Simulation summary

ZnAl₃ (C2/m), (010) facet, t_film = 4.2 Å
functional: PET-OMat-S (machine-learned potential)
surface energy: 0.91 J/m²

NbSi₂C₃ (Imm2), (010) facet, t_film = 9.7 Å
functional: PBEsol+DMFT
largest persistent d-electron local moment in the paramagnet: 0.098 μB
largest instantaneous d-shell magnetic moment: 1.622 μB
mass enhancement m*/m: 1.051